Simulation summary

Compound	Case	Functional	⟨d(Mg–Si)⟩ (defect Mg, 4 neighbors, 64-site cell, 1 k-point) [Å]
c-Si	Mg_Si defect, -2 charge state, T_d symmetry	PBEsol at r²SCAN's lattice	2.486